{"formula": "silver thallium manganese telluride (AgTlMnTe₂)", "sg": "F222, No. 22", "case": "at 1 GPa", "xc": "GGA-PBEsol", "maximum spin magnetic moment on a single atom [μ_B]": 3.873}
{"formula": "strontium magnesium iron oxide (Sr₃MgFe₂O₉)", "sg": "P3̄m1, No. 164", "case": "-1.5% equibiaxial strain in (0001)", "xc": "vdW-DF-C09", "maximum spin magnetic moment on a single atom [μ_B]": 2.146}